Calculated properties

Compound, Symmetry, Theory, net magnetic moment μ [μB/atom]
AgCl₆MnNa₂, No. 14, r2SCAN+U, 0.40
Be₂KPt, No. 166, r2SCAN+rVV10, 0.00
KO₅TcV, No. 15, r2SCAN+U, 0.00
tetragonal OSZr, -, HSE06, 0.00
Cr₃KO₄, No. 47, r2SCAN+U, 0.00
MnRh₂Zn, No. 225, r2SCAN, 0.00
K₄O₅Rh, No. 79, r2SCAN, 0.00
CaF₅Mn, No. 15, r2SCAN+rVV10, 0.00